First-principles data

InPCl8 [I-4] | DFT-HSE06 | calculated energy band gap 4.58 eV
Rb3KBa4Ti4Nb4O24 [R3m] | DFT-r2SCAN | formation enthalpy -3.06 eV/atom
hafnium monosilicide (HfSi) [F-43m] | HSE06+D3 | calculated energy band gap 0.46 eV
LiBaGa3N4 [P2/m], temperature: 300 | Boltzmann equation in the hybrid HSE06 | average κL at room temperature (HSE06, BTE) 5.81 W/m-K | smallest principal value of the lattice thermal conductivity tensor at room temperature (HSE06) 2.64 W/m-K | ratio of the largest to the smallest principal lattice thermal conductivity at room temperature calculated with the HSE06 hybrid functional 4.1 | mode-averaged phonon linewidth normalized by frequency at room temperature with the HSE06 hybrid functional 1.5 % | coherence (tunnelling) conductivity normalised to total κL at room temperature (HSE06 + BTE) 4.00 %